hexagonal Gd(OH)3; DFT-r2SCAN; separation of the two highest valence bands in the VBM spin channel: 0.56 eV
Sr4Fe3ReO12 [Im-3m]; r²SCAN+U; separation of the two highest valence bands in the VBM spin channel: 0.00 eV
SrZnMnSe3 [Cmcm]; DFT-r2SCAN; separation of the two highest valence bands in the VBM spin channel: 0.00 eV
tetragonal Sr2MnS2F2 [P-4m2, no. 115]; DFT-r2SCAN; separation of the two highest valence bands in the VBM spin channel: 0.04 eV
Ba2IrO5 [Pnma]; DFT-r2SCAN; separation of the two highest valence bands in the VBM spin channel: 0.00 eV
trigonal Ac3Al2CrO9 [P-3m1, no. 164]; r²SCAN+U; separation of the two highest valence bands in the VBM spin channel: 0.02 eV
rhombohedral KRuO3 [R-3, no. 148]; DFT-r2SCAN; separation of the two highest valence bands in the VBM spin channel: 0.66 eV
tetragonal CuFeRhS4 [P4122, no. 91]; DFT-r2SCAN; separation of the two highest valence bands in the VBM spin channel: 0.00 eV
triclinic Cs4Co3F10 [P-1, no. 2]; r²SCAN+U; separation of the two highest valence bands in the VBM spin channel: 0.02 eV; E_VBM − E_VBM(opposite spin): 0.02 eV
monoclinic CsKFeCl4 [P21, no. 4]; r²SCAN+U+rVV10; separation of the two highest valence bands in the VBM spin channel: 0.95 eV
triclinic InPuSn2Cl8 [P-1, no. 2]; r²SCAN+rVV10; separation of the two highest valence bands in the VBM spin channel: 0.16 eV; E_VBM − E_VBM(opposite spin): 0.65 eV
Tl3La2US6 [C2/m]; r²SCAN+rVV10; separation of the two highest valence bands in the VBM spin channel: 0.00 eV
rhombohedral C8H24F6N2Tc [R-3, no. 148]; r²SCAN+rVV10; separation of the two highest valence bands in the VBM spin channel: 0.00 eV; E_VBM − E_VBM(opposite spin): 2.74 eV
AgNi2F6 [P42/mnm]; r²SCAN+U; separation of the two highest valence bands in the VBM spin channel: 0.11 eV
CsNa2PuI6 [R3]; r²SCAN+rVV10; separation of the two highest valence bands in the VBM spin channel: 0.13 eV; E_VBM − E_VBM(opposite spin): 0.80 eV
K3NaOs2O8 [P-3m1]; DFT-r2SCAN; separation of the two highest valence bands in the VBM spin channel: 0.00 eV